| Crystal | Symmetry | System | Functional | Result |
|---|---|---|---|---|
| GaAsO4 | Cmmm, no. 65 | temperature: 300 | DFT-r2SCAN | lattice thermal conductivity along c at 300 K by the Boltzmann equation in r2SCAN 41.54 W/(m K) |
| KVMoO6 | R3m | - | DD-r²SCANH with spin-orbit coupling | calculated band gap 3.66 eV |